DFT results

BaSr2Tl4O9 [R32]
functional: HLE17
remark: doubtful
hole mass (harmonic mean over directions): 1.768 m_e

NaGaSe<sub>2</sub> [I-42d]
functional: B1WC
computed smallest direct gap: 2.796 eV